{"compound": "Co4Hf4Si7", "space_group": "I4/mmm, No. 139", "system": "uniaxial ε_[001] = +2%, ε⊥ = 0", "method": "MACE-MPA-0 (machine-learned potential)", "energy relative to the unstrained cell [meV/atom]": 5.872, "uniaxial stress, positive in tension [GPa]": 6.668}
{"compound": "L12 TiPt3", "space_group": "Pm-3m, No. 221", "system": "+1% (110) biaxial strain", "method": "PET-OMat-S (machine-learned potential)", "energy relative to the unstrained cell [meV/atom]": 3.900, "mean in-plane stress, positive in tension [GPa]": 4.029}
{"compound": "Ti2AlN MAX phase", "system": "-3% (0001) biaxial strain", "method": "PET-MAD-S 1.6 (machine-learned potential)", "energy relative to the unstrained cell [meV/atom]": 20.17, "mean in-plane stress, positive in tension [GPa]": -8.895}
{"compound": "VSi", "space_group": "Amm2, No. 38", "system": "[001] axis strained uniaxially by +1%", "method": "MACE-MPA-0 (machine-learned potential)", "remark": "doubtful: it relaxed to a cell whose proportions differ from the given one's by over 8%", "energy relative to the unstrained cell [meV/atom]": 0.287, "uniaxial stress, positive in tension [GPa]": 0.699}
{"compound": "Na5Sb5P6H2", "space_group": "Cm, No. 8", "system": "+1.5% shear, axes [100] and [010]", "method": "PET-OMat-S (machine-learned potential)", "energy relative to the unstrained cell [meV/atom]": 0.193, "shear stress [GPa]": 0.173}
{"compound": "VNbS4", "system": "sheet, uniaxial Δa/a0 = +2% at fixed transverse dimensions, with a the shortest lattice vector", "method": "MACE-MPA-0 (machine-learned potential)", "energy relative to the unstrained cell [meV/atom]": 3.947, "uniaxial stress, positive in tension [N/m]": 2.012}
{"compound": "YInN2", "space_group": "P4/nmm, No. 129", "system": "-0.75% (001) biaxial strain", "method": "MACE-MPA-0+D3(BJ) (machine-learned potential)", "energy relative to the unstrained cell [meV/atom]": 1.453, "mean in-plane stress, positive in tension [GPa]": -2.297}
{"compound": "TaWMo2", "space_group": "P2/m", "system": "+2% biaxial strain in the (001) plane, other dimensions held", "method": "SevenNet-l3i5 (machine-learned potential)", "energy relative to the unstrained cell [meV/atom]": 22.14, "mean in-plane stress, positive in tension [GPa]": 10.22}
{"compound": "TiTa3Mo4", "space_group": "Cmm2, No. 35", "system": "+1% (010) biaxial strain", "method": "PET-OMat-S (machine-learned potential)", "energy relative to the unstrained cell [meV/atom]": 2.743, "mean in-plane stress, positive in tension [GPa]": 2.522}
{"compound": "ordered Hf0.75Zr0.25N", "space_group": "C2/m, No. 12", "system": "-1% (010) biaxial strain", "method": "MACE-MPA-0 (machine-learned potential)", "energy relative to the unstrained cell [meV/atom]": 3.487, "mean in-plane stress, positive in tension [GPa]": -4.830}
{"compound": "VAsBr", "system": "sheet, in-plane strain: +1%, biaxial", "method": "SevenNet-0 (machine-learned potential)", "energy relative to the unstrained cell [meV/atom]": 2.061, "mean in-plane stress, positive in tension [N/m]": 1.081}
{"compound": "Hf2ZrCN2", "space_group": "I4/mmm, No. 139", "system": "-2.4% (001) biaxial strain", "method": "PET-MAD-S 1.6 (machine-learned potential)", "energy relative to the unstrained cell [meV/atom]": 26.41, "mean in-plane stress, positive in tension [GPa]": -15.72}
{"compound": "TaW2SnSe3S5", "space_group": "P3m1, No. 156", "system": "+1.6% (0001) biaxial strain", "method": "rev-vdW-DF2", "remark": "doubtful: it includes the strain energy of another functional's geometry", "energy relative to the unstrained cell [meV/atom]": 2.291}
{"compound": "ordered Sn0.5Si0.5O2", "space_group": "Cmmm, No. 65", "system": "[100] axis strained uniaxially by -1%", "method": "DFT (r2SCAN)", "energy relative to the unstrained cell [meV/atom]": 1.473, "uniaxial stress, positive in tension [GPa]": -4.466}
{"compound": "Ti2Ni2GeSi3", "space_group": "Pm", "system": "+2% uniaxial strain along [100]", "method": "MACE-MPA-0 (machine-learned potential)", "energy relative to the unstrained cell [meV/atom]": 2.118, "uniaxial stress, positive in tension [GPa]": 2.470}
{"compound": "ordered Sn0.2Ge0.8Se", "space_group": "Cm, No. 8", "system": "-3% biaxial strain parallel to (001), zero out-of-plane strain", "method": "MACE-MPA-0 (machine-learned potential)", "energy relative to the unstrained cell [meV/atom]": 14.03, "mean in-plane stress, positive in tension [GPa]": -3.235}